Re3Zr3O (space group Fd-3m); Meep, on r2SCAN; photomask dense-line image contrast 91.3 %; mask's best-focus shift between two pitches 10.1 nm
K6NaCaScC6N12 (space group P2/m); r2SCAN; ρ 2.33 g/cm³; energy above the convex hull of competing phases 7 meV/atom; atomisation energy per atom 5.02 eV atom⁻¹
ordered Hg0.5Cd0.5In (space group P4/mmm), (110) facet; r2SCAN; electron work function 4.00 eV
VCu2NaO4 (space group I-42m); r2SCAN+U; calculated electronic band gap 1.63 eV